{"formula": "Ta3NbV2C6", "sg": "P4mm", "xc": "OFR2", "DOS within ~0.4 eV of EF [states/eV per atom]": 0.463}
{"formula": "AlCl2F4Tl", "sg": "No. 12", "xc": "PET-MAD-S 1.6 (machine-learned potential)", "remark": "without LO-TO splitting", "highest optical phonon frequency at Γ [cm^-1]": 645}
{"formula": "CrCuSe4", "sg": "No. 10", "xc": "GAM", "DOS within ~0.4 eV of EF [states/eV per atom]": 0.337, "max. atomic spin moment ms [μ_B]": 3.407}
{"formula": "Al3N2As", "sg": "I-4m2", "xc": "HISS", "lowest optical-branch frequency at the BZ center (negative for an imaginary mode) [cm^-1]": 154.8}